Computed values

| formula | functional | remark | segregation energy referenced to the solute's lowest-energy site in bulk Ru (negative values favor segregation) [eV] |
|---|---|---|---|
| O diffusion along the (20-21)[1-210] symmetric tilt grain boundary in hcp Ru | RPBE | the same calculation in r2SCAN missed its lab check | -1.06 |